Simulation summary

## zinc-blende GaAs (space group F-43m, #216), vacancy–silicon complex (VGa–SiGa), charge -1, spin 1/2, about C1 symmetry, nucleus: As with 4 Ga at 2.45 to 2.48 Å, 4.08 Å from the atom with the most spin
DD-PBE0 on HSE06 geometries results
remark: the sign means little, as η is near 1
⁷⁵As nuclear quadrupole coupling constant: 7.13 MHz